Calculated properties

Q: What does HSE give for Cr_B in c-boron nitride (charge -1, spin 2, about Cs symmetry, nucleus: B with 4 N at 1.50 to 1.58 Å, 2.61 Å from the atom with the most spin) (remark: in a test radical the isotropic part was over 25% off the all-electron value)?
A: The isotropic hyperfine parameter a for ¹¹B is 4.14 MHz and the A_dip(¹¹B) (A∥ = A_iso + 2A_dip) is 1.15 MHz.